Ni2SrSi2N in I4/mmm by vdW-DF2 -> theoretical band gap 0.0 eV
Bi3PtBa(010) surface in Pmn21, film thickness 13.1 Å by HSE06 -> theoretical band gap 0.0 eV